the reactant complex (RC) for the ligand-exchange reaction MoCl5 + Al(C2H5)3 → Mo(C2H5)Cl4 + Al(C2H5)2Cl in the gas phase (multiplicity: doublet) was studied in ωB97X-D3(BJ), where its d(Al–Cl) for the bond formed by the reaction equals 2.57 Å and its MBO(Al–Cl) for the bond formed during the reaction equals 0.28.

the product complex of the gas-phase ligand exchange TaHCl4 + AlH3 → TaH2Cl3 + AlH2Cl (singlet) was studied in ωB97X-D3(BJ), where its d(Al–Cl) for the bond formed by the reaction equals 2.11 Å and its MBO(Al–Cl) for the bond formed during the reaction equals 1.16.